Calculated properties

H_i near the a-HfO₂/a-SiO₂ interface, host a-HfO₂, depth from interface 1: 1.8 Å, bonded neighbors: 1 O at q = +1, 2 Hf at q = -1, Fermi level: VBM of a-HfO₂, reservoir: H₂ molecules | hybrid DFT (HSE06) (remark: one site in one model; not checked against measurements) | ΔH_f (q = -1) 4.62 eV
α-alumina, C substitutional on Al paired with a Zn substitutional on Al, charge +2, spin 1, about C1 symmetry, nucleus: O with 4 Al at 1.88 to 2.05 Å, 4.48 Å from the atom with the most spin | r2SCAN on HSE06 geometries | integrated spin magnetization in the atom's Voronoi volume 0.196 electrons
ZrC (zirconium carbide) [Fm3̄m], F interstitial defect, ground-state site, F source gas: F₂ | r2SCAN+rVV10 on rescaled r2SCAN geometries (remark: not checked against measurements) | E_sol (no ZPE) -0.93 eV | ZPE-corrected solution energy (ZPE from r2SCAN) -0.91 eV
WO₂Cl₂* dissociation to WO₂Cl* + Cl* over Cl-precovered (8.0 nm⁻²), Si-terminated tetragonal WSi₂(112), in-plane cell area 1.24 nm² | r2SCAN+rVV10//rev-vdW-DF2 (remark: the same calculation in rev-vdW-DF2 missed its lab check on clean surfaces' barriers; the surface itself rearranges; the layer rearranges into a higher form than its reference, and a lower one may exist; an adsorbed state may be short-lived; the layer has a lower arrangement that the search missed; the saddle has no imaginary mode on a rigid slab; may include a further rebuilding of the surface) | forward barrier E_a,fwd, referenced to the adsorbed reactant 0.19 eV